* BaLa2ZrO6 [P21/c]: LDA (remark: doubtful: it includes the strain energy of another functional's geometry) formation energy from the elements -3.5 eV/atom
* ordered ZnS$_{0.5}$Se$_{0.5}$ [P3m1, #156], +0.75% biaxial strain in the (0001) plane: LDA theoretical band gap 1.5 eV
* AgIn$_{5}$Te$_{8}$ [C2, #5], at 2 GPa: GGA-PBEsol distance from indium to the furthest atom in its first coordination sphere 2.847 Å, relative volume variation -5.997 %
* Co$_{3}$Cu [I4/mmm, #139], +1.6% biaxial strain in the (110) plane: PET-OMat-S (machine-learned potential) V/N 11 Å³/atom
* Co$_{2}$ZrSi$_{2}$ [I4/mmm, #139], -3% biaxial strain in the (001) plane: r²SCAN electronic DOS g(E$_{F}$) 0.390 states/eV per atom
* zinc-blende InAs [F-43m], +2% biaxial strain in the (001) plane: GFN1-xTB (tight binding) frequency of the lowest Γ-point optical mode (negative values denote imaginary frequencies) 221.3 1/cm
* Ni$_{2}$AuPb [Fm$\bar{3}$m, #225], on the lattice of Ni2AuSn: BLYP D(E) averaged from about 0.2 eV below to about 0.2 eV above E$_{F}$ 0.727 states/eV per atom, mean magnitude of the group velocity on the Fermi surface 5.005 10⁵ m/s, highest spin magnetic moment among all atomic sites 0.000 μB
* cubic perovskite barium metatitanate, at 4 GPa: GGA-PBEsol modulus of rigidity (Hill average) 124.3 GPa, Young's modulus (Voigt–Reuss–Hill average) 308.3 GPa, C$_{12}$ 121.5 GPa, C$_{44}$ 130.8 GPa, isotropic Poisson ratio (VRH) 0.241 [experiment: BaTiO3 (P4mm) at ambient pressure: Poisson's ratio = 0.3 (ceramic, poled, 5.55 g/cm3); BaTiO3 (cubic, Pm-3m) at ambient pressure: Young's modulus = 120 GPa (ceramic, above Tc), C12 = 140 GPa, C44 = 108 GPa (single crystal, paraelectric phase); BaTiO3 (tetragonal, P4mm) at ambient pressure: shear modulus = 67 GPa (polycrystal, 293 K, isotropic average from single-crystal data)]